formula  symmetry  system  method  remark  result
H2SSeY2(11-20) slab  P-3m1, No. 164  9.4 Å slab  DFT-HSE06  -  computed direct band gap 2.828 eV
Nb3Te4  P63/m, No. 176  Sc-on-Nb substitution (ScNb), dopant: Sc, 8.33%  r2SCAN+SOC  -  DOS near EF (about ±0.4 eV) 0.372 states/eV per atom
P2RuSc6  P31m, No. 157  Ti-on-Sc substitution (TiSc) (11-fold site), 1/18 substitution  PET-OMat-S (machine-learned potential)  -  substitution energy 0.60 eV
Hf6PtSe2  P-62m  -  PET-MAD-S 1.6 (machine-learned potential)  -  elastic modulus C44 75.80 GPa; isotropic Poisson ratio (VRH) 0.303; speed of sound (longitudinal, polycrystalline) 4.046 km s⁻¹; polycrystalline transverse sound velocity 2.152 km s⁻¹; Debye temperature from elastic wave velocities 266.1 K
Fe2Ni2PdPt(110) slab  P4/mmm, No. 123  3.7 Å slab  DFT-HSE06  -  DOS near EF (about ±0.2 eV) 0.340 states/eV per atom; maximum local spin moment 3.423 Bohr magnetons
NiAuIn2  P-3m1  -  DFT-PBEsol  -  DOS near EF (about ±0.2 eV) 0.419 states/eV per atom; mean carrier speed at the Fermi energy 8.625 10⁵ m/s
IrLa3Pd2Sn3(10-10) slab  P-62m, No. 189  6.5 Å slab  PET-OMat-S (machine-learned potential)  -  surface energy 0.85 J m-2
CaFeNiAs2  I-4m2  (100) surface, 4.0 Å film  DFT-r2SCAN  not the ground state  avg. NN distance rNN 2.409 Å; height difference between the highest and lowest nuclei in the film 4.497 Å; min. internuclear distance 2.256 Å
cinnabar-type mercury(II) selenide  -  Sn-on-Se substitution (SnSe), 1/12 substitution  rMS-RPBEl  doubtful: it includes the strain energy of another functional's geometry  substitution energy 1.20 eV
NaRhS2(11-20) slab  P-3m1, No. 164  5.4 Å slab  DFT-r2SCAN  -  work function φ 4.66 eV
BaZn2InSn  P4/nmm  (100) surface, 9.3 Å film  vdW-DF-C09  -  work function φ 3.13 eV
CoSi3Zr  Cmmm, No. 65  -  DFT-r2SCAN  -  lattice parameter a 3.835 Å; lattice parameter b 20.44 Å; lattice constant c 3.788 Å